Simulation summary

1. Al2InGaPSb3 (Amm2): r²SCAN+D3(BJ) ΔH_mix relative to In3GaPSb3 (Amm2) and Al3GaPSb3 (Amm2) 21.58 meV/atom